Computed values

| Compound | Symmetry | Method | Remark | Energy relative to the Pbcn structure [meV/atom] |
|---|---|---|---|---|
| carbon diselenide (CSe2) | Pa-3, no. 205 | HSE06 | doubtful: it includes the strain energy of another functional's geometry | -6.49 |
| fluorite-type tin(IV) oxide | - | MS-B86bl | - | 241.0 |